First-principles data

[DFT (r2SCAN)] cubic AlCuIn4O8 (F-43m, no. 216), V_O^0 (next to 1 Cu and 3 In), 28-atom cell: density of states N(E) averaged over approximately EF ± 0.4 eV = 0.270 states/eV per atom, net spin magnetic moment per cell = 0.000 Bohr magnetons, largest local magnetic moment (spin contribution) = 0.000 Bohr magnetons
[vdW-DF-C09] monoclinic LiO7P2Ti (P2_1, no. 4), Si_P (site 2 of 2), 1 in 8 (remark: doubtful: it includes the strain energy of another functional's geometry): substitutional energy = -2.95 eV